First-principles data

When Cr2GeO5 (space group Cmcm, no. 63) is calculated with r²SCAN+U, the magnetic moment per atom is 0.0 μB/atom.

When grumiplucite (Bi2HgS4) (space group C2/m) is calculated with r²SCAN+rVV10, the formation energy is -0.4 eV/atom.

We ran r²SCAN+U on ZnV7O12 (space group P1) and found that its formation energy is -2.4 eV/atom.

When C6PbSi2Ti9 (space group R3m, no. 160) is calculated with r2SCAN meta-GGA, the decomposition energy (negative if stable) is 16 meV atom⁻¹ and the N(EF) is 0.33 per eV per atom.